[HSE06-D3(BJ)] low-cristobalite SiO2(101) (NH2 coverage: 4.9 nm⁻²), band of the wag of NH2 bonded to Hf and Si (the higher in wavenumber of 2 such; one mode per cell) at the reacting site after the step N-H* + HfCl4 → N-HfCl3* + HCl, 1.6 nm² cell (remark: not checked against measurements; one of several forms of this termination; the product may have lower forms): per-cell infrared absorption intensity for light polarized normal to the surface = 36 km/mol